| crystal | space group | case | theory | remark | result |
|---|---|---|---|---|---|
| K₄HgP₂(112̄0) | R3̄m, rhombohedral | 14.0 Å thick film | DFT (r2SCAN) | - | theoretical Eg 0.81 eV |
| RuNiGe₄ | Fmmm, orthorhombic | neutral ruthenium monovacancy, pure-element reservoirs, 24-atom supercell | hybrid DFT (HSE06) | doubtful: it includes the strain energy of another functional's geometry | energy of formation 1.93 eV |
| Rh₃NiB₂ | C2/m, monoclinic | neutral boron monovacancy (6-fold site), pure-element reservoirs, 36-atom supercell | hybrid DFT (HSE06) | doubtful: it includes the strain energy of another functional's geometry | energy of formation 3.05 eV |
| K2NiF4 | I4/mmm | - | hybrid DFT (HSE06) | not the ground state | formation energy per atom -2.74 eV atom⁻¹ |